Simulation summary

At the r2SCAN meta-GGA level, LaCrO3 in Pnma (remark: not the ground state) shows a magnetic moment of 0.6 μB per atom.
According to PBE+U, Rb6MnO4 in P63mc has a magnetic moment of 0.0 μB per atom.
According to DFT (PBE), LuNiGa in Pnma has a magnetic moment of 0.0 μB per atom.
At the HSE06 hybrid DFT level, Ca2TiVO6 in P4/mmm (at 1.5 GPa) (remark: doubtful) shows a magnetic moment of 0.1 μB per atom.
According to DFT (PBE), NdGaO3 (NGO) in Pm-3m (remark: doubtful) has a magnetic moment of 0.6 μB per atom.
At the DFT (PBEsol) level, La3V3Tl2C2 in P-4m2 shows a magnetic moment of 0.6 μB per atom.
At the DFT (PBE) level, CoAg in P-6m2 shows a magnetic moment of 0.9 μB per atom.
At the DFT (PBEsol) level, Ni (nickel) in Fm-3m ((001) in-plane biaxial strain of -1.5%) shows a magnetic moment of 0.7 μB per atom. Experimentally, unstrained Ni (Fm-3m) has a saturation moment per atom of 0.6 μB (bulk).